[DFT-r2SCAN] B2AsSb [P-4m2, No. 115], -2.25% strain along [001], no Poisson relaxation: strain energy Es = 6.201 meV/atom, σ (uniaxial, tension positive) = -5.536 GPa
[DFT-PBEsol] Ca2Os2Ge2C [C2/m, No. 12]: average DOS within approximately ±0.4 eV of the Fermi level = 0.360 states/eV per atom
[rVV10] NbTaS3Te [P3m1, No. 156]: lowest zone-center optical phonon frequency (negative if imaginary) = 19.85 cm-1
[BEEF-vdW] MoNi6In [P4/mmm, No. 123]: enthalpy of formation = -0.07 eV per atom
[DFT-r2SCAN] SrZn2PtGe [I4mm, No. 107], with the lattice vectors of SrMg2PtGe: average nearest-neighbour interatomic distance = 2.780 Å, mean Zn-site bond distance (CN = 8) = 2.929 Å
[DFT-PBEsol] Cu2MgIn2Se5 [Cm, No. 8]: bulk modulus = 59 GPa
[SevenNet-l3i5 (machine-learned potential)] WRh5Al4 [P4/mmm, No. 123]: bulk modulus = 208 GPa
[WC] CdCN2 [R-3m, No. 166]: computed energy band gap = 2.29 eV